Electrons in half-Heusler ScNiSb was studied in HSE06+SOC, where its Seebeck coefficient at 600 K (doping 1e+18 per cm³) equals -30 μV/K, its Seebeck coefficient at 600 K (doping 1e+19 per cm³) equals -353 μV/K, its Seebeck coefficient at 600 K (doping 1e+20 per cm³) equals -270 μV/K and its Seebeck coefficient at 600 K (doping 1e+21 per cm³) equals -98 μV/K.

Electrons in Ba4BiAsO (space group #107) was studied in r²SCAN+SOC (remark: The undoped crystal's own electrons and holes change the coefficient by 10 μV/K or more up to 10¹⁸ per cm³ at 600 K and up to 10¹⁹ at 900 K, and the second set's often at heavier doping and lower temperature too. Those values hang on the gap, and on giving electrons and holes the same relaxation time. r2SCAN usually makes a gap too narrow. HSE06 gives these bands a gap of 0.70 eV), where its Seebeck coefficient at 600 K (doping 1e+18 per cm³) equals -431 μV/K, its Seebeck coefficient at 600 K (doping 1e+19 per cm³) equals -250 μV/K, its Seebeck coefficient at 600 K (doping 1e+20 per cm³) equals -104 μV/K and its Seebeck coefficient at 600 K (doping 1e+21 per cm³) equals -64 μV/K.

Holes in CaBe2As2 (space group #164) was studied in r²SCAN+SOC (remark: The undoped crystal's own electrons and holes change the coefficient by 10 μV/K or more up to 10¹⁸ per cm³ at 900 K, and the second set's often at heavier doping and lower temperature too. Those values hang on the gap, and on giving electrons and holes the same relaxation time. r2SCAN usually makes a gap too narrow. HSE06 gives these bands a gap of 1.14 eV), where its Seebeck coefficient at 600 K (doping 1e+18 per cm³) equals 460 μV/K, its Seebeck coefficient at 600 K (doping 1e+19 per cm³) equals 273 μV/K and its Seebeck coefficient at 600 K (doping 1e+20 per cm³) equals 132 μV/K.

Holes in Ca3Si9B36C (space group #160) was studied in HSE06+SOC, where its Seebeck coefficient at 600 K (doping 1e+18 per cm³) equals 653 μV/K, its Seebeck coefficient at 600 K (doping 1e+19 per cm³) equals 455 μV/K, its Seebeck coefficient at 600 K (doping 1e+20 per cm³) equals 259 μV/K and its Seebeck coefficient at 600 K (doping 1e+21 per cm³) equals 82 μV/K.

Electrons in Ba3PtAl10O20 (space group C2/m) was studied in r²SCAN+SOC (remark: The electrons are so heavy that they may hop rather than move in bands, which the calculation assumes), where its Seebeck coefficient at 600 K (doping 1e+18 per cm³) equals -754 μV/K, its Seebeck coefficient at 600 K (doping 1e+19 per cm³) equals -556 μV/K, its Seebeck coefficient at 600 K (doping 1e+20 per cm³) equals -357 μV/K and its Seebeck coefficient at 600 K (doping 1e+21 per cm³) equals -150 μV/K.

Electrons in MgTiRhAl (space group #216) was studied in r²SCAN+SOC (remark: The undoped crystal's own electrons and holes change the coefficient by 10 μV/K or more up to 10¹⁸ per cm³ at 600 K and up to 10¹⁹ at 900 K, and the second set's often at heavier doping and lower temperature too. Those values, of which some even have their sign reversed, hang on the gap, and on giving electrons and holes the same relaxation time. HSE06 gives these bands a gap of 1.11 eV), where its Seebeck coefficient at 600 K (doping 1e+18 per cm³) equals -670 μV/K, its Seebeck coefficient at 600 K (doping 1e+19 per cm³) equals -534 μV/K, its Seebeck coefficient at 600 K (doping 1e+20 per cm³) equals -339 μV/K and its Seebeck coefficient at 600 K (doping 1e+21 per cm³) equals -160 μV/K.

Holes in Mg3Ga2S6 (space group #146) was studied in r²SCAN+SOC, where its Seebeck coefficient at 600 K (doping 1e+18 per cm³) equals 723 μV/K, its Seebeck coefficient at 600 K (doping 1e+19 per cm³) equals 525 μV/K, its Seebeck coefficient at 600 K (doping 1e+20 per cm³) equals 326 μV/K and its Seebeck coefficient at 600 K (doping 1e+21 per cm³) equals 129 μV/K.

Within HSE06+SOC, electrons in ScRhTe (space group F-43m) is found to have a Seebeck coefficient at 600 K (doping 1e+18 per cm³) of -652 μV/K, a Seebeck coefficient at 600 K (doping 1e+19 per cm³) of -455 μV/K, a Seebeck coefficient at 600 K (doping 1e+20 per cm³) of -260 μV/K and a Seebeck coefficient at 600 K (doping 1e+21 per cm³) of -97 μV/K.